Simulation summary

clean Si(111)-2×2 with adatoms, reaction SiH2Cl2(g) → SiHCl2* + H* (dissociative adsorption; SiHCl2 goes to the Si adatom and H to the Si rest atom) at an adatom and the nearest rest atom (bare Si and bare Si), 1.54 nm² cell by rev-vdW-DF2//r²SCAN+rVV10 (remark: r2SCAN+rVV10 missed its lab check on barriers) → activation barrier (from the adsorbed state) 0.60 eV, transition-state energy (relative to the separated reactants) 0.21 eV, reverse barrier 1.92 eV, overall barrier (largest rise from any state to a later one) 0.60 eV
reduced-density amorphous InGaZnO$_4$ (ρ = 5.53 g cm⁻³), O atom (bonded to 1 Ga and 3 Zn; to 1 Ga and 2 Zn without the defect; 3.71 Å from the defect) at an O vacancy holding one H (charge -1; as H on metal; the missing O was bonded to 1 Ga and 2 Zn; nearest metals Ga at 1.6 Å, Zn at 2.4 Å, Zn at 2.8 Å, Zn at 3.3 Å and Ga at 3.3 Å) by HSE06 on r²SCAN geometries (remark: such values missed their lab check; a learned potential made the glass; metals trap two of the electrons, and in HSE06 such forms are almost never as stable as charge +1) → quadrupole coupling C_Q of ¹⁷O 3.93 MHz
the aqueous cleavage of the Si-O bond of Si(OH)3-OSi(OH)3 (a cluster model of SiO2) by HO2⁻ (keeping its O-O bond), 3 further explicit waters, etchant at 1 mol/L, associative path by ωB97M-V/SMD//B3LYP-D4 (remark: this method missed its lab check) → electronic energy of the reactant complex relative to the separated reactants -102.8 kJ/mol, electronic energy of the first transition state relative to the separated reactants (Si-O forms and H transfer) -60.2 kJ/mol, electronic energy of the intermediate relative to the separated reactants (adduct) -94.6 kJ/mol, electronic energy of the second transition state relative to the separated reactants (Si-O breaks) -48.5 kJ/mol, electronic energy of the product complex relative to the separated reactants -72.1 kJ/mol
the aqueous cleavage of the Si-Si bond of Si(SiH3)(OH)2-SiH3 (a cluster model of silicon) by water (helped by HF), 3 further explicit waters, etchant at 1 mol/L, direct path with no adduct by r²SCAN-D4/SMD//B3LYP-D4 (remark: this method missed its lab check) → Gibbs energy barrier at 25 °C (largest rise from the reactants or any minimum reached first) 90.5 kJ/mol, log10 of the Eyring rate per bond in s⁻¹ (25 °C, 1 mol/L of etchant) -3.1